DFT results

compound; case; theory; formation energy [eV atom⁻¹]
GaAl₅Te₃Se₃; free-standing 2D crystal; GGA-PBEsol; -0.5